Computed values

formula & symmetry & system & theory & result \\
\hline
ScGa2N3 & Imm2 & - & r²SCAN & density 5.34 g/cm³; energy above competing phases 267 meV/atom; cohesive energy 4.91 eV/atom \\
TiWO$_{4}$ & #2 & non-spin-polarized & r²SCAN & density 7.74 g/cm³; cohesive energy 6.68 eV/atom \\
YCu$_{2}$Si & #11 & - & r²SCAN & density 6.03 g/cm³; energy above competing phases 40 meV/atom; cohesive energy 4.66 eV/atom; states at Fermi level 0.49 per eV per atom \\
TiFe$_{2}$As & #139 & - & r²SCAN & density 7.99 g/cm³; energy above competing phases 325 meV/atom; cohesive energy 4.43 eV/atom; states at Fermi level 0.27 per eV per atom \\
Cs2HgSn & I-4c2 & - & r²SCAN & density 5.17 g/cm³; energy above competing phases 75 meV/atom; cohesive energy 1.54 eV/atom; states at Fermi level 0.88 per eV per atom \\
SrAcFeReO6 & P4/mmm & - & r2SCAN+U & density 8.52 g/cm³; energy above competing phases 50 meV/atom \\
RbNaCoMnSe3 & Cmc21 & - & r²SCAN & density 4.00 g/cm³; energy above competing phases 222 meV/atom; cohesive energy 3.26 eV/atom; states at Fermi level 0.36 per eV per atom \\
Al$_{2}$NbO$_{5}$ & #14 & - & r2SCAN+rVV10 & density 4.90 g/cm³; energy above competing phases 37 meV/atom; cohesive energy 6.70 eV/atom \\
Ba$_{2}$ZnZrS$_{5}$ & #26 & - & r²SCAN & density 4.08 g/cm³; energy above competing phases 90 meV/atom; cohesive energy 4.75 eV/atom \\
SiSeF₈ & P2₁2₁2₁ & - & r2SCAN+rVV10 & density 3.24 g/cm³; energy above competing phases 17 meV/atom; cohesive energy 4.06 eV/atom \\
SnMoSe$_{5}$ & #1 & - & r2SCAN+rVV10 & density 5.48 g/cm³; energy above competing phases 64 meV/atom \\
SrCdAlF$_{7}$ & #14 & - & r²SCAN & density 4.86 g/cm³; energy above competing phases 12 meV/atom; cohesive energy 4.84 eV/atom \\
LaCu6Ta4Tc4O24 & P23 & - & r2SCAN+U & density 7.72 g/cm³ \\
SnSi & C2/c & no spin & r2SCAN+rVV10 & density 4.43 g/cm³; cohesive energy 4.10 eV/atom; states at Fermi level 0.002 per eV per atom \\
HfNb$_{2}$O$_{7}$ & #15 & - & r2SCAN+rVV10 & density 6.52 g/cm³; cohesive energy 7.21 eV/atom \\
GeBO3 & C2 & - & r²SCAN & density 2.80 g/cm³; cohesive energy 5.70 eV/atom \\
Fe3Rh4In & Im-3m & - & r²SCAN & density 10.14 g/cm³; energy above competing phases 49 meV/atom; cohesive energy 5.03 eV/atom; states at Fermi level 0.61 per eV per atom \\
Nb$_{2}$Mn$_{2}$Fe$_{2}$Si$_{5}$ & #72 & - & r²SCAN & density 6.40 g/cm³; energy above competing phases 27 meV/atom; cohesive energy 5.18 eV/atom; states at Fermi level 0.43 per eV per atom \\
Ni$_{2}$FeGaMo$_{2}$O$_{8}$ & #51 & - & r2SCAN+U & density 6.05 g/cm³; energy above competing phases 17 meV/atom \\
CrFeAl$_{10}$ & #149 & - & r²SCAN & density 3.55 g/cm³; energy above competing phases 82 meV/atom; cohesive energy 3.74 eV/atom; states at Fermi level 0.33 per eV per atom \\
BaY$_{2}$Mg$_{2}$C$_{3}$ & #123 & - & r²SCAN & density 3.97 g/cm³; energy above competing phases 177 meV/atom; cohesive energy 4.72 eV/atom; states at Fermi level 0.45 per eV per atom \\
LiFeRhSn & #216 & - & r²SCAN & density 7.95 g/cm³; cohesive energy 4.05 eV/atom; states at Fermi level 0.491 per eV per atom \\
Ta$_{5}$WAs$_{3}$ & #58 & - & r²SCAN & density 14.47 g/cm³; energy above competing phases 130 meV/atom; cohesive energy 6.61 eV/atom; states at Fermi level 0.50 per eV per atom \\
La$_{2}$Mg$_{3}$Ge$_{3}$ & #10 & - & r²SCAN & density 4.67 g/cm³; energy above competing phases 16 meV/atom; cohesive energy 3.77 eV/atom; states at Fermi level 0.17 per eV per atom \\
BaMgZnP$_{2}$ & #62 & - & r²SCAN & density 4.25 g/cm³; energy above competing phases 40 meV/atom; cohesive energy 3.35 eV/atom \\
HfFeCu2 & Fm-3m & - & r²SCAN & density 10.49 g/cm³; energy above competing phases 242 meV/atom; cohesive energy 4.65 eV/atom; states at Fermi level 0.87 per eV per atom \\
MgFeGa & #51 & - & r²SCAN & density 5.35 g/cm³; energy above competing phases 41 meV/atom; cohesive energy 3.18 eV/atom; states at Fermi level 0.36 per eV per atom \\
BaCoP$_{2}$O$_{7}$ & #2 & - & r2SCAN+U & density 4.26 g/cm³; energy above competing phases -9 meV/atom \\
InTaO2 & P21/c & - & r²SCAN & density 8.75 g/cm³; energy above competing phases 74 meV/atom; cohesive energy 6.10 eV/atom; states at Fermi level 0.27 per eV per atom \\
In$_{2}$Si & #164 & - & r²SCAN & density 5.71 g/cm³; cohesive energy 3.15 eV/atom; states at Fermi level 0.26 per eV per atom \\
AlVO$_{3}$ & #161 & - & r2SCAN+U & density 4.48 g/cm³ \\
Ga$_{3}$TiO$_{6}$ & #12 & - & r2SCAN+U & density 4.68 g/cm³; energy above competing phases 14 meV/atom \\